Q: What does MACE-MPA-0 (machine-learned potential) give for Co1 Pt7 Si2 in I4/mmm?
A: The Hill shear modulus is 70.23 GPa, the Hill-averaged Young's modulus is 189.8 GPa, the elastic constant C11 is 296.4 GPa, the elastic constant C12 is 187.3 GPa, the elastic constant C13 is 169.4 GPa and the elastic constant C33 is 277.5 GPa.